- (110)-oriented SrRh$_2$As$_2$ surface in P2$_1$/c, thickness t = 7.8 Å: r2SCAN calculated energy band gap 0.00 eV
- (100)-oriented Ca$_3$HfZr$_2$N$_6$ surface in C2/m, thickness t = 14.1 Å: HSE06 calculated energy band gap 1.53 eV
- (10$\bar{1}$0)-oriented Ni$_7$Cu$_2$ surface in P$\bar{6}$2m, thickness t = 17.6 Å: HSE06 calculated energy band gap 0.00 eV
- Fe$_4$Pt$_2$Pd$_2$Ni, (100)-oriented film, slab thickness of about 11 Å, indexed in the ordered cell, Pd atoms nearest the surface replaced with Ag: HSE06 calculated energy band gap 0.00 eV
- TiMnRuAl in F$\bar{4}$3m: MS-B86bl calculated energy band gap 0.00 eV
- Pb$_4$MgS$_5$ in I4: r2SCAN calculated energy band gap 1.37 eV
- (001)-oriented YIrGa surface in Pnma, thickness t = 15.4 Å: r2SCAN calculated energy band gap 0.00 eV
- FePtNi$_4$ in P2/m: r2SCAN calculated energy band gap 0.00 eV
- SrMg2Al2N4 in Cm: HSE06 calculated energy band gap 3.73 eV
- TiCuAl in P-6m2, (11-20) surface, 6.3 Å film: HSE06 calculated energy band gap 0.00 eV
- CaLa$_4$N$_4$ in I4/m: r2SCAN+SOC calculated energy band gap 0.00 eV
- Cd2Zn4STeSe4 in Cm: revPBE0 calculated energy band gap 2.35 eV